DFT results

BaLaCu4 (P6/mmm), (10-12) surface by DFT (r2SCAN) -> work function 2.8 eV
Sc4SiS2(130) slab (Cmcm, orthorhombic) by DFT (r2SCAN) -> work function 3.4 eV
ZrGeSb(001) slab (P4/nmm, tetragonal) by DFT (r2SCAN) -> work function 4.9 eV
LiRhAl2(221) slab (Cmme, orthorhombic) by DFT (r2SCAN) -> work function 3.1 eV
Ti2BeN (Cmcm), (001) surface by DFT-PBEsol -> work function 3.8 eV
Hf2GaGe (Pmma), (110) surface by DFT (r2SCAN) -> work function 4.4 eV
Mg4MnTaN6(010) slab (Fdd2, orthorhombic) by DFT (r2SCAN) -> work function 4.7 eV
Sc2NiGe6(111) slab (Cmce, orthorhombic), no spin by r2SCAN+rVV10 -> work function 4.3 eV
Re2P (Pnma), (210) surface by DFT (r2SCAN) -> work function 4.8 eV
YHfPd6 (R-3m), (01-12) surface by DFT (r2SCAN) -> work function 4.3 eV
LaOs2B2(10-11) slab (P6_222, hexagonal) by r2SCAN+rVV10 -> work function 3.1 eV
Sc4Ir5Ga (P4/mmm), (105) surface by DFT (r2SCAN) -> work function 4.3 eV
FeCo2BeSi2(131) slab (Cmmm, orthorhombic) by DFT (r2SCAN) -> work function 5.0 eV
PtCuZn2(101) slab (I4/mmm, tetragonal) by r2SCAN+rVV10 -> work function 4.5 eV
Sc2TaN3(10-12) slab (P6_3/mmc, hexagonal) by DFT (r2SCAN) -> work function 3.3 eV
Ag3Cu4O8(20-1) slab (P-1, triclinic) by DFT (r2SCAN) -> work function 5.5 eV
Hf2W3Ru (R-3m), (21-31) surface by DFT (r2SCAN) -> work function 3.8 eV
HfPd (Cmcm), (001) surface by DFT (r2SCAN) -> work function 4.1 eV
LaCu3(010) slab (Immm, orthorhombic) by r2SCAN+rVV10 -> work function 2.4 eV
RuRhGe3(112) slab (P-4c2, tetragonal) by DFT (r2SCAN) -> work function 4.6 eV
Sn2Te2Se(0001) slab (R-3m, rhombohedral) by DFT (r2SCAN) -> work function 4.9 eV
Ba2Sc8Ir5Al3(001) slab (I4/mmm, tetragonal) by DFT-PBEsol -> work function 2.2 eV
TiNiSi-type MnNiSi(112) slab by DFT (r2SCAN) -> work function 4.7 eV
ScGe2 (scandium digermanide) (Cmcm, orthorhombic), (131) facet by DFT (r2SCAN) -> work function 4.1 eV